Calculated properties

H2 adsorbed on the Ru(0001) surface precovered with 2.9 × 10^14 PF3/cm², surface cell area 1.02 nm²
functional: r2SCAN+rVV10//rev-vdW-DF2
remark: the same calculation in rev-vdW-DF2 missed its lab check on clean surfaces
adsorption energy (negative if bound): -0.70 eV

Cl-precovered Rh(111) (6.0 Cl per nm²) with adsorbed HCHO, surface cell area 1.01 nm²
functional: optB88-vdW//rev-vdW-DF2
remark: the same calculation in rev-vdW-DF2 missed its lab check on clean surfaces
adsorption energy (negative if bound): -0.72 eV
change in adsorption energy from the clean surface (positive if weaker): 0.39 eV

MoH2(EtCp)2 adsorbed on Mo(110) precovered with 9.1 O per nm², surface cell area 1.75 nm²
functional: RPBE//rev-vdW-DF2
remark: the same calculation in rev-vdW-DF2 missed its lab check on clean surfaces; an adsorbate's ring lies on the surface, and has nearly left its metal
adsorption energy (negative if bound): -0.55 eV

Ir(CH2CHCH2)3 adsorbed on the Ir(211) surface precovered with 7.7 × 10^14 CO/cm², surface cell area 1.82 nm²
functional: optB88-vdW//rev-vdW-DF2
remark: the same calculation in rev-vdW-DF2 missed its lab check on clean surfaces
adsorption energy (negative if bound): -2.59 eV
change in adsorption energy from the clean surface (positive if weaker): 2.73 eV

octafluorocyclobutane adsorbed on fluorinated rutile TiO2(110), with 5.2 terminal F and 5.2 bridging F per nm², not dissociated, surface concentration 0.87E14 cm-2
functional: r2SCAN+rVV10
remark: not checked against measurements; depends on the slab's thickness; the surface is metastable, as it has a lower form
adsorption energy (negative if bound): -0.45 eV

Si2H6 on N(CH3)2-covered, Si-terminated NbSi2(10-12) (N(CH3)2 coverage 3.9 nm⁻²), surface cell area 1.53 nm²
functional: rev-vdW-DF2
remark: this method missed its lab check on clean surfaces; the layer rearranges into a higher form than its reference, and a lower one may exist; an adsorbed state may be short-lived
adsorption energy (negative if bound): -0.33 eV

CF4 adsorbed on GaN(0001) with NH2 on 3/4 of the top Ga atoms and NH3 on the remaining 1/4, not dissociated, surface concentration 0.95E14 cm-2
functional: HSE06-D3//r2SCAN+rVV10
remark: not checked against measurements; the slab has an unscreened polarization field
adsorption energy (negative if bound): -0.14 eV

ZnEt2 adsorbed on Ge(111), with one H on each top Ge atom, not dissociated, surface concentration 0.80E14 cm-2
functional: RPBE-D3//r2SCAN+rVV10
remark: not checked against measurements
adsorption energy (negative if bound): -0.44 eV

Al(CH3CH(CH2)CH3)3 adsorbed on Al/Ni-terminated NiAl(110) precovered with 1.8 CH3CH(CH2)CH3 per nm², 1.64 nm² cell
functional: RPBE//rev-vdW-DF2
remark: the same calculation in rev-vdW-DF2 missed its lab check on clean surfaces; an adsorbed state may be short-lived
adsorption energy (negative if bound): 1.06 eV

BF3 adsorbed on Cl-terminated Si(111), with one Cl on each top Si atom, not dissociated, surface concentration 0.87E14 cm-2
functional: ωB97M-V//r2SCAN+rVV10
remark: not checked against measurements
adsorption energy (negative if bound): -0.18 eV

EtOH adsorbed on bare β-Si3N4(10-10), not dissociated, surface concentration 0.76E14 cm-2
functional: RPBE-D3//r2SCAN+rVV10
remark: not checked against measurements; a bond of the surface opens
adsorption energy (negative if bound): -1.78 eV

atomic Cl adsorbed on Ru/Si-terminated CsCl-type RuSi(110) precovered with 3.1 Cl per nm², 0.97 nm² cell
functional: optB88-vdW//rev-vdW-DF2
remark: the same calculation in rev-vdW-DF2 missed its lab check on clean surfaces
adsorption energy (negative if bound): -3.12 eV
change in adsorption energy from the clean surface (positive if weaker): -0.14 eV

Sc(Me-amd)Cp2 adsorbed on Al/Sc-terminated Al3Sc(111) precovered with 10.3 Sc per nm², 2.03 nm² cell, Me-amd: N,N'-dimethylacetamidinate
functional: optB88-vdW//rev-vdW-DF2
remark: the same calculation in rev-vdW-DF2 missed its lab check on clean surfaces; the program warned about an electronic state; an adsorbate's ring lies on the surface, and has nearly left its metal; an adsorbed state may be short-lived; it may split as it lands
adsorption energy (negative if bound): -4.25 eV

SiBr4 adsorbed on the Si-terminated Mo3Si(110) surface precovered with 11.8 Si atoms/nm², surface cell area 1.35 nm²
functional: rev-vdW-DF2
remark: this method missed its lab check on clean surfaces
adsorption energy (negative if bound): -0.58 eV

Ti(CH3)Cl3 on CH3CH(CH2)CH3-covered, Al-terminated Al3Ti(110) (CH3CH(CH2)CH3 coverage 3.6 nm⁻²), surface cell area 1.4 nm²
functional: RPBE//rev-vdW-DF2
remark: the same calculation in rev-vdW-DF2 missed its lab check on clean surfaces
adsorption energy (negative if bound): 0.31 eV